| compound | symmetry | system | method | remark | result | experimental value |
|---|---|---|---|---|---|---|
| Fe3ZnSn2 | P6/mmm | - | DFT-r2SCAN | - | G 58 GPa; E 148 GPa | - |
| Li4C4Bi | R-3m, no. 166 | spin-orbit: if heavy | Eliashberg theory (on r2SCAN's linear response, with PBEsol's spin-orbit correction) | - | intrinsic coherence length ξ_0 (r²SCAN, SOC-corrected where applicable) 762 nm; electron–phonon coupling constant times mean square phonon energy (r2SCAN, including any spin–orbit correction) 5246 meV² | - |
| Fe2CoNi | P2/m | - | DFT-r2SCAN | - | net magnetization 2.2 Bohr magnetons per atom | - |
| rhodium ditelluride | Pnma, no. 62 | - | DFT-PBEsol | - | E_form -0.4 eV per atom | - |
| BaNi3Ge2 | P6_3/mmc, no. 194 | (11-20) face, NSP calculation | DFT-r2SCAN | - | surface energy 1.1 J/m² | - |
| aluminium nitride | Pmn2_1, no. 31 | - | DFT-r2SCAN | - | E_form -1.6 eV per atom | AlN (hexagonal, P63mc): formation enthalpy = -318 kJ/mol (298 K) |
| Y3AlN | Pm-3m, no. 221 | - | DFT-r2SCAN | - | net magnetization 0.0 Bohr magnetons per atom | - |
| Ru16Ge7Si9 | R3, no. 146 | - | DFT-r2SCAN | - | calculated bandgap energy 0.2 eV | - |
| InGaTe2 | Cm, no. 8 | - | Boltzmann equation in r2SCAN+rVV10 | - | off-diagonal share of the lattice thermal conductivity at room temperature from r2SCAN Boltzmann transport 1.38 %; ratio of maximum to minimum directional lattice thermal conductivity at room temperature from the Boltzmann transport equation with the r2SCAN functional 6.83; smallest eigenvalue of the κ_L tensor at room temperature (r2SCAN-BTE) 0.89 W/(m·K); average phonon linewidth-to-frequency ratio at room temperature from the Boltzmann transport equation with r2SCAN 1.01 %; orientation-averaged phonon thermal conductivity at room temperature from r²SCAN Boltzmann transport calculations 3.21 W/(m·K) | - |
| Y3Ni2Be2Si4 | Immm, no. 71 | spin-orbit: if heavy | isotropic Eliashberg theory in r2SCAN | - | r2SCAN-based isotropic Migdal–Eliashberg critical temperature corrected for spin-orbit interaction where applicable 0.0 K | - |
| FeCoSi2 | R3, no. 146 | (21-31) face | DFT-r2SCAN | - | surface energy 2.3 J/m² | - |
| Si15As11 | P2/m | - | DFT-r2SCAN | - | E_form -0.1 eV per atom | - |
| Zn2GeP2Se | I-4m2, no. 119 | - | DFT-r2SCAN | - | compression modulus 77 GPa | - |
| BaHfTe3 | Pnma | - | r2SCANh | - | calculated bandgap energy 0.5 eV | - |
| Ti2Re3Al2 | I4/mmm | - | r2SCAN, intrinsic part, bands filled at 300 K | - | r²SCAN intrinsic SHC for a spin current polarized along its flow direction 271 ħ/e S/cm; spin Hall conductivity (r2SCAN) -85 ħ/e S/cm | - |
| TbFe4As3 | C2/m, no. 12 | - | DFT-r2SCAN | 4f moments left out | site magnetic moment (max.) 3.11 μB; saturation magnetisation μ_0M_s 0.00 T; Fermi-level spin polarization magnitude 0.00 %; energy of the lowest non-ferromagnetic order relative to the ferromagnetic state -10 meV per magnetic atom | - |
| Chevrel-phase UMo6S8 | - | - | DFT-HSE06 | - | E_form -1.0 eV per atom | - |
| GaAl3P4 | Cm | - | r2SCAN+rVV10 | - | net magnetization 0.0 Bohr magnetons per atom | - |
| Ge2TeI2 | R-3m, no. 166 | - | r2SCAN+D4 | - | calculated bandgap energy 1.3 eV | - |
| Zn3GaAl5 | P3m1, no. 156 | - | DFT-r2SCAN | - | net magnetization 0.0 Bohr magnetons per atom | - |
| SiN2S3O14 | P321 | - | rev-vdW-DF2 | - | density ρ 2.07 g/cm³; energy relative to competing phases 50 meV per atom | - |
| K2Sb4S7 | C2/c | - | Boltzmann transport at a constant relaxation time (r2SCAN's bands fitted to HSE06's, with spin-orbit coupling) | - | hole transport effective mass at 600 K and a carrier density of 10²¹ cm⁻³ 3.76 m₀; thermoelectric power for 10²¹ holes/cm³ at 600 K assuming a constant relaxation time 129 μV/K; n-type power factor anisotropy at 600 K (best-axis peak over worst-axis value at the same doping) 111.0; ratio of the maximum p-type power factor along the best axis to the worst-axis power factor at the same carrier concentration and 600 K 3.5; N_v*K* at 600 K for an electron density of 10²¹ cm⁻³ 0.5; Fermi surface complexity factor at a hole concentration of 10²¹ cm⁻³ and 600 K 0.5 | - |
| Cs2Ni2Mo3O12 | P2_13, no. 198 | temperature: 300, mass of: Cs, mass: 23.0 | Boltzmann equation in r2SCAN+U, with Cs's mass set to 23 | without scattering by spins | b-axis κ_L at room temperature (r2SCAN+U, phonon BTE, one element's mass altered) 1.03 W/(m·K); c-axis lattice thermal conductivity at room temperature from the Boltzmann transport equation in r2SCAN+U with the atomic mass of one element modified 1.03 W/(m·K) | - |
| Ca3MgTa2N6 | C2/m, no. 12 | - | DFT-r2SCAN | - | density ρ 6.70 g/cm³; energy relative to competing phases 16 meV per atom; energy of cohesion 5.81 eV per atom | - |
| NdYIn2O6 | P31m | (11-20) surface | r2SCAN+rVV10 | - | surface energy 1.2 J/m² | - |
| Au2Cd3 | Cmcm, no. 63 | - | DFT-r2SCAN | - | compression modulus 92 GPa | - |
| IrTe2 | Pnma | - | DFT-r2SCAN | - | net magnetization 0.0 Bohr magnetons per atom | - |
| ZnCoCr4O8 | F-43m, no. 216 | - | r2SCAN+U | the magnetic order is undecided | site magnetic moment (max.) 2.49 μB; saturation magnetisation μ_0M_s 0.00 T; energy of the lowest non-ferromagnetic order relative to the ferromagnetic state -37 meV per magnetic atom | - |
| Y4ZrRuRhN | C2, no. 5 | (3 1 -1) face | DFT-r2SCAN | - | surface energy 1.4 J/m² | - |
| HoRuB2 | Pnma, no. 62 | - | anisotropic Eliashberg theory in PBEsol | - | T_c (aniso. Eliashberg) 16.4 K | - |
| CsBaYWO6 | F-43m | - | DFT-HSE06 | - | calculated smallest direct gap 3.96 eV | - |
| OsTc5N3 | R3m, no. 160 | - | time-dependent r2SCAN | - | main EELS peak energy (TDDFT) 30.6 eV | - |